First-principles data

TaNbCS2 (space group C2/m), on the lattice of TaNbCSe2 by r²SCAN+D3(BJ) -> average nearest-neighbor distance 2.344 Å, S-site bond length averaged over the 3 nearest neighbours 2.496 Å
ZrTaZn (space group #74), constrained to the ZrTaAl lattice by r²SCAN -> average nearest-neighbor distance 2.837 Å, Zn-site bond length averaged over the 6 nearest neighbours 2.742 Å
CsCl-type LiPd, under biaxial strain of +3% in the (111) plane, other dimensions fixed by r²SCAN -> average nearest-neighbor distance 2.563 Å, minimum first-shell coordination distance d_min of Pd 2.563 Å, longest Pd–neighbour distance in the first coordination sphere 2.632 Å
Ta2O5 (space group #43), constrained to the V2O5 lattice by GGA-PBEsol (remark: doubtful) -> average nearest-neighbor distance 1.872 Å